First-principles data

tetragonal Zr2ZnAl (I4/mmm, #139)
functional: DFT (LDA)
remark: doubtful: it includes the strain energy of another functional's geometry
formation enthalpy: -0.34 eV atom⁻¹

orthorhombic Ti12InSn3 (Pmmm, #47)
functional: DFT (r2SCAN)
DOS near E_F (about ±0.4 eV): 1.414 states/eV per atom

trigonal Ti2Ni3Cu (P-3m1, #164)
functional: AM05
DOS near E_F (about ±0.4 eV): 0.894 states/eV per atom

orthorhombic ordered Cs0.25Rb0.75CO (Amm2, #38)
functional: MS-B86bl
remark: doubtful: the cell and its end members may not have kept one structure
CsCO–RbCO mixing energy (I4/mmm endmembers as reference): 5.067 meV atom⁻¹

tetragonal CaPtN (P4_2/mmc, #131), neutral Vac_Ca, simulation box of 24 atoms
functional: DFT (LDA)
remark: doubtful
DOS near E_F (about ±0.4 eV): 0.326 states/eV per atom

Cd5Zn5S8Te2 (P1), In substituting for Cd (site 5 of 5), 1 in 10
functional: hybrid DFT (HSE06)
substitutional energy: 1.32 eV

tetragonal LiAgAl2Se4 (I-4, #82)
functional: r2SCANh
calculated electronic band gap: 3.23 eV

cubic ordered TaW0.5Mo0.5 (Fm-3m, #225), vanadium substitutional on Mo, 1/8 substitution
functional: DFT (r2SCAN)
DOS near E_F (about ±0.4 eV): 0.792 states/eV per atom